SrHfV2O8 [C2/m, monoclinic] / HSE06 / volume: 15.5 A^3/atom